PBEsol gives SnGeSeTe (P4mm, #99) ([100] axis strained uniaxially by -1.5%) a strain energy per atom of 1.006 meV/atom and a uniaxial stress (+ tensile, − compressive) of -0.784 GPa.
r2SCAN gives Al3In3N5P (P3m1, #156) (-0.75% (0001) biaxial strain) a strain energy per atom of 1.533 meV/atom and a direction-averaged in-plane stress σip (positive for tension) of -2.087 GPa.